DFT results

When rhombohedral La₂FeAlO₆ (#148) (ion: H, by: interstitial, directions: 3) is calculated with a search for hops corrected in HSE06 (with a learned potential, which alone relaxed some or all structures), the migration barrier for interstitial H in all three directions, by HSE06 is 0.49 eV. When TlPb7Te8 (Fm-3m) is calculated with r2SCAN+rVV10, the formation energy is -0.4 eV per atom. When tetragonal BaSr₃Ti₄O₁₂ (#123) is calculated with r²SCAN (remark: no self-trapped carrier was found), the electron self-trapping energy is 0.00 eV. We ran r²SCAN on a (010)-oriented monoclinic WNiPt surface (#11) (treated as non-magnetic) and found that its surface energy is 2.3 J/m². We ran r2SCANh on tetragonal Zn₂GeTe₄ (#82) and found that its formation energy is -0.4 eV per atom. When PbMgIn4Te4I4 (P3m1) is calculated with HSE06, the calculated least direct gap is 1.64 eV and the calculated band gap with spin-orbit coupling is 1.31 eV. We ran r2SCANh on triclinic Mg₈Nb₇O₂₄(PO₄) (#1) and found that its calculated band gap is 4.8 eV. When monoclinic PtV₂O₆ (#15) is calculated with r2SCAN+U, the volume is 14 Å³ per atom.